Calculated properties

- ordered GaSe0.5S0.5, two-dimensional crystal: HISS E_vac − E_VBM 6.80 eV
- ordered Mg0.5Zn0.5Se(010) (No. 26), 7.1 Å thick: MS0 E_vac − E_VBM 6.09 eV
- Ga3In2P4As(010) (No. 8), 6.0 Å thick: DFT (r2SCAN) E_vac − E_VBM 5.43 eV
- ordered Zr0.75Ti0.25S2 (No. 166), two-dimensional crystal, thickness 1 layer: MS-PBEl E_vac − E_VBM 6.41 eV
- ZrSSe (P2/m), sheet, 4 layers: HSE06+D3 E_vac − E_VBM 6.46 eV
- PbCoRuO6(11-20) (No. 149), 5.0 Å thick: HSEsol (remark: doubtful: this k-mesh is coarse for a metal) E_vac − E_VBM 7.16 eV
- OsCs2O2Cl4(100) (No. 139), 10.8 Å thick: HISS E_vac − E_VBM 7.60 eV
- Ag5F3Br2 (C2/m), (100) surface, 5.1 Å film: HSEsol+SOC E_vac − E_VBM 6.88 eV